Simulation summary

InGaZnO$_4$ in the amorphous phase, In atom (bonded to 5 O; to 6 O without the defect; 3.93 Å from the defect) at an O vacancy holding one H (charge -1; as H on metal; the missing O was bonded to 1 In, 1 Ga and 1 Zn; nearest metals In at 1.6 Å, Ga at 1.7 Å, Zn at 2.5 Å, Zn at 2.7 Å and Ga at 3.7 Å); r2SCAN (remark: not checked against measurements; a learned potential made the glass; metals trap two of the electrons, and in HSE06 such forms are almost never as stable as charge +1; without the cell's charged background, about 0.2 eV higher per unit of positive charge; with the core hole its sign may differ); In 1s XPS binding energy shift (initial-state approximation) referenced to the mean of all In sites in the defect-free film: -0.09 eV; initial-state In 1s core-level binding energy shift relative to the same atom in the defect-free structure: -0.52 eV